Computed values

Task: estimate the DFT (PBEsol) result for Al2Zn15Na2 [R-3m, No. 166] (wavelength: 633, thickness: 10).
Answer: minimum plasma energy over polarizations 5.07 eV, second-largest principal plasma energy ħω_p as a fraction of the largest 1, reflectance at 633 nm 78 %, localized surface plasmon resonance quality factor −ε_1/ε_2 at 633 nm 0.89, perceptual lightness L* 91 and a* (redness/greenness) 0.00

Q: What does r2SCAN meta-GGA give for MgHf3N4 [Pm-3m]?
A: The minimum plasma energy over polarizations is 6.70 eV, the second-largest principal plasma energy ħω_p as a fraction of the largest is 1, the flat-surface solar absorptance is 31 %, the T_vis (daylight, 10 nm thick film) is 69 %, the localized surface plasmon resonance quality factor −ε_1/ε_2 at 633 nm is 0.92 and the reflectance at 633 nm is 52 %.

Task: estimate the r2SCAN+rVV10 result for KBa3Bi4O12 [P-42m].
Answer: minimum plasma energy over polarizations 3.81 eV, second-largest principal plasma energy ħω_p as a fraction of the largest 0.94, flat-surface solar absorptance 52 %, T_vis (daylight, 200 nm thick film) 35 %, localized surface plasmon resonance quality factor −ε_1/ε_2 at 555 nm 0.00 and reflectance at 555 nm 6 %

Q: What does r2SCAN+rVV10 give for NbNa2N2 [R-3m, No. 166]?
A: The minimum plasma energy over polarizations is 1.04 eV, the second-largest principal plasma energy ħω_p as a fraction of the largest is 1, the flat-surface solar absorptance is 66 %, the T_vis (daylight, 10 nm thick film) is 62 %, the localized surface plasmon resonance quality factor −ε_1/ε_2 at 1064 nm is 0.50 and the reflectance at 1064 nm is 52 %.

Task: estimate the r2SCAN meta-GGA result for Na4Sn2P2Cl3 [R-3m].
Answer: minimum plasma energy over polarizations 0.01 eV, second-largest principal plasma energy ħω_p as a fraction of the largest 1, flat-surface solar absorptance 74 %, T_vis (daylight, 200 nm thick film) 2 %, localized surface plasmon resonance quality factor −ε_1/ε_2 at 555 nm 0.00 and reflectance at 555 nm 27 %

Task: estimate the r2SCAN meta-GGA result for Li2MgHf6Zr3N12 [P-3m1].
Answer: minimum plasma energy over polarizations 4.78 eV, second-largest principal plasma energy ħω_p as a fraction of the largest 1, flat-surface solar absorptance 42 %, T_vis (daylight, 10 nm thick film) 88 %, localized surface plasmon resonance quality factor −ε_1/ε_2 at 633 nm 0.64 and reflectance at 633 nm 35 %

Task: estimate the r2SCAN meta-GGA result for ThNd7B48 [Pm-3m, No. 221].
Answer: minimum plasma energy over polarizations 5.38 eV, second-largest principal plasma energy ħω_p as a fraction of the largest 1, flat-surface solar absorptance 41 %, T_vis (daylight, 200 nm thick film) 7 %, localized surface plasmon resonance quality factor −ε_1/ε_2 at 555 nm 0.00 and reflectance at 555 nm 11 %

Q: What does r2SCAN meta-GGA give for Sc7Nd6CaTe14 [R-3, No. 148] (wavelength: 633, thickness: 10)?
A: The minimum plasma energy over polarizations is 2.24 eV, the second-largest principal plasma energy ħω_p as a fraction of the largest is 0.88, the reflectance at 633 nm is 25 %, the localized surface plasmon resonance quality factor −ε_1/ε_2 at 633 nm is 0.06, the perceptual lightness L* is 45 and the a* (redness/greenness) is 21.

Q: What does r2SCAN meta-GGA give for Hf2MgLuN4 [Imma, No. 74]?
A: The minimum plasma energy over polarizations is 4.68 eV, the second-largest principal plasma energy ħω_p as a fraction of the largest is 0.97, the flat-surface solar absorptance is 49 %, the T_vis (daylight, 10 nm thick film) is 93 %, the localized surface plasmon resonance quality factor −ε_1/ε_2 at 633 nm is 0.00 and the reflectance at 633 nm is 7 %.

Task: estimate the r2SCAN meta-GGA result for NiCu5Cs2Se6 [P-4m2, No. 115] (wavelength: 555, thickness: 200).
Answer: minimum plasma energy over polarizations 1.46 eV, second-largest principal plasma energy ħω_p as a fraction of the largest 0.73, width of the transparency window above the lowest plasmon 0.00 eV, reflectance at 555 nm 8 %, localized surface plasmon resonance quality factor −ε_1/ε_2 at 555 nm 0.00 and perceptual lightness L* 41

Q: What does r2SCAN meta-GGA give for MgSc4Ti11N17 [P1] (wavelength: 633, thickness: 10)?
A: The minimum plasma energy over polarizations is 1.88 eV, the second-largest principal plasma energy ħω_p as a fraction of the largest is 0.90, the reflectance at 633 nm is 21 %, the localized surface plasmon resonance quality factor −ε_1/ε_2 at 633 nm is 0.00, the perceptual lightness L* is 54 and the a* (redness/greenness) is 0.00.

Q: What does r2SCAN meta-GGA give for Mo2C8O2NCl4 [Cmmm, No. 65]?
A: The minimum plasma energy over polarizations is 0.23 eV, the second-largest principal plasma energy ħω_p as a fraction of the largest is 0.46, the flat-surface solar absorptance is 62 %, the T_vis (daylight, 10 nm thick film) is 94 %, the localized surface plasmon resonance quality factor −ε_1/ε_2 at 633 nm is 0.00 and the reflectance at 633 nm is 35 %.

Q: What does r2SCAN+rVV10 give for Sn2S3 [R-3m, No. 166]?
A: The minimum plasma energy over polarizations is 1.72 eV, the second-largest principal plasma energy ħω_p as a fraction of the largest is 1, the flat-surface solar absorptance is 61 %, the T_vis (daylight, 10 nm thick film) is 60 %, the localized surface plasmon resonance quality factor −ε_1/ε_2 at 633 nm is 0.00 and the reflectance at 633 nm is 25 %.

Q: What does r2SCAN meta-GGA give for Sn2Cu2Li3Na [P-4m2, No. 115]?
A: The minimum plasma energy over polarizations is 5.83 eV, the second-largest principal plasma energy ħω_p as a fraction of the largest is 1, the flat-surface solar absorptance is 34 %, the T_vis (daylight, 10 nm thick film) is 86 %, the localized surface plasmon resonance quality factor −ε_1/ε_2 at 633 nm is 2.11 and the reflectance at 633 nm is 68 %.

Task: estimate the r2SCAN meta-GGA result for Na5As3 [P4/mmm].
Answer: minimum plasma energy over polarizations 0.35 eV, second-largest principal plasma energy ħω_p as a fraction of the largest 1, flat-surface solar absorptance 37 %, T_vis (daylight, 10 nm thick film) 76 %, localized surface plasmon resonance quality factor −ε_1/ε_2 at 555 nm 0.10 and reflectance at 555 nm 63 %

Task: estimate the r2SCAN meta-GGA result for PdCa9 [Cmcm, No. 63].
Answer: minimum plasma energy over polarizations 2.49 eV, second-largest principal plasma energy ħω_p as a fraction of the largest 0.94, flat-surface solar absorptance 25 %, T_vis (daylight, 10 nm thick film) 63 %, localized surface plasmon resonance quality factor −ε_1/ε_2 at 633 nm 1.91 and reflectance at 633 nm 76 %